DFT results

| formula | symmetry | method | remark | ΔH_mix relative to Nb3Cu (Pm-3n) and Nb3Pb (Pm-3n) [meV atom⁻¹] |
|---|---|---|---|---|
| Nb12Cu3Pb | Fm-3 | HSEsol | doubtful: it includes the strain energy of another functional's geometry | 38.13 |
| Nb12CuPb3 | Fm-3 | optPBE-vdW | doubtful: it includes the strain energy of another functional's geometry | 24.72 |